Simulation summary

| Compound | Symmetry | System | Theory | Result |
|---|---|---|---|---|
| Nb2Cr3Si | R-3m | - | r2SCAN-L | mean density of states in a window of roughly ±0.4 eV centred on EF 0.656 states/eV per atom |
| rhombohedral La8Ge3Se5 | R-3m | neutral Vac_Se (site 2 of 3), 32-atom simulation cell | DFT-PBEsol | mean density of states in a window of roughly ±0.4 eV centred on EF 0.458 states/eV per atom |
| Sc3SiSe2 | C2/c | - | DFT-HSE06 | mean density of states in a window of roughly ±0.4 eV centred on EF 0.271 states/eV per atom |
| tetragonal SrMg2AuGa intermetallic | I4mm | - | DFT-HSE06 | mean density of states in a window of roughly ±0.4 eV centred on EF 0.509 states/eV per atom |
| TaMoS3Se | P-3m1 | neutral Ta-on-Mo antisite, 36-atom cell | DFT-r2SCAN | mean density of states in a window of roughly ±0.4 eV centred on EF 0.403 states/eV per atom |
| tetragonal Ti2Ir2Sn intermetallic | P4/mbm | neutral Vac_Ir, 30-atom simulation cell | DFT-r2SCAN | mean density of states in a window of roughly ±0.4 eV centred on EF 0.482 states/eV per atom |
| tetragonal LaAuIn5 intermetallic | P4/mmm | Pb_In (12-fold site), 1/20 substitution | HSEsol | mean density of states in a window of roughly ±0.4 eV centred on EF 0.387 states/eV per atom |
| tetragonal Fe6Co3Pt2Ni intermetallic | P4mm | Cu_Co (14-fold site), 16.7% Cu doping | DFT-PBEsol | mean density of states in a window of roughly ±0.4 eV centred on EF 0.905 states/eV per atom; spin polarisation in the vicinity of the Fermi level -50.05 %; net spin magnetic moment per cell 43.43 Bohr magnetons; largest atomic spin magnetic moment 2.892 Bohr magnetons |
| orthorhombic CaAuZnGa2 intermetallic | Imm2 | neutral Ca_Ga (4-fold site), 25-atom simulation cell | r2SCAN+SOC | mean density of states in a window of roughly ±0.4 eV centred on EF 0.374 states/eV per atom |
| hexagonal scandium germanide (Sc5Ge3) | P63/mcm | In_Sc (8-fold site), 1/20 substitution | DFT-HSE06 | mean density of states in a window of roughly ±0.4 eV centred on EF 0.411 states/eV per atom |
| orthorhombic tantalum niobium tungsten sulfide (TaNb2WS8) | Pmm2 | P_S (next to 1 Nb and 2 Ta), 1/16 substitution | HISS+SOC | mean density of states in a window of roughly ±0.4 eV centred on EF 0.332 states/eV per atom |
| Sr3Pd8Au | C2/m | neutral Pd vacancy (6-fold site), 36-atom cell | DFT-r2SCAN | mean density of states in a window of roughly ±0.4 eV centred on EF 0.550 states/eV per atom |